Formula & System & Theory & Remark & Adsorption energy (negative if bound) [eV] \\
\hline
TaCl$_{5}$ adsorbed on Ge(100)-(2×1) with one OH and one H per dimer, all OH on the same side of the row & coverage 0.78 per nm², intact & r²SCAN+rVV10 & not checked against measurements; a bond of the surface opens & -1.96 \\